{"compound": "ordered Si0.5Ge0.5", "space_group": "#11", "method": "DFT-PBEsol", "calculated smallest valence-to-conduction band gap at the same k-point [eV]": 0.535}
{"compound": "Bi2RuFeO6", "space_group": "#146", "system": "+2% (0001) biaxial strain, out-of-plane dimension fixed", "method": "PET-OMat-S (machine-learned potential)", "strain energy E_s [meV/atom]": 9.730, "average of the two in-plane principal stresses (tension taken as positive) [GPa]": 5.538}
{"compound": "Ga4Al3N3As4", "space_group": "R3m", "method": "PET-MAD-S 1.6 (machine-learned potential)", "min. optical phonon freq. at Γ (imag. as negative) [1/cm]": 39.99}
{"compound": "NbMoTe4", "space_group": "#187", "system": "+3.6% (0001) biaxial strain, out-of-plane dimension fixed", "method": "rev-vdW-DF2", "electronic DOS in a window of about ±0.2 eV centered on the Fermi energy [states/eV per atom]": 0.550, "average of the two in-plane principal stresses (tension taken as positive) [GPa]": 4.604}